Calculated properties

Al₇InAs₇Sb in Cm, Sn on the As site (site 1 of 7), substitution level 1/21
functional: DFT (LDA)
remark: doubtful: it includes the strain energy of another functional's geometry
energy of substitution: 2.19 eV

IrMg₃Ca₂ (10-10) in P6₃/mmc, 15.3 Å slab
functional: DFT-PBEsol
E_surf: 0.74 J/m^2

Co2AuCuN in P4/mmm
functional: DFT (LDA)
D(E) averaged from about 0.4 eV below to about 0.4 eV above EF: 0.942 states/eV per atom
spin polarization around the Fermi energy: -46.79 %
maximum atom-resolved spin moment: 0.978 μ_B

Bi₂MnMgS₄Cl₂ in C2/m
functional: DFT-PBEsol
remark: not the ground state
net magnetic moment μ: 0.50 μB per atom

Y3PtAu2In3 in P-62m, (10-10) surface, 13.3 Å film
functional: DFT-r2SCAN
E_surf: 1.41 J/m^2

La2AsSb in P63/mmc, (11-20) surface, 8.8 Å film
functional: HISS
calculated Eg: 0.51 eV

HfNbCSn, (10-10)-oriented film, thickness ≈ 8 Å, Pb substituted for the outermost Sn
functional: DFT-PBEsol
mean NN distance: 2.367 Å
thickness d from the bottommost to the topmost atom: 7.789 Å
nearest-neighbor distance between a substituted site and the rest of the film: 3.118 Å

SnInSb in F-43m
functional: rMS-RPBEl
cell volume per atom: 32.0 Å3/atom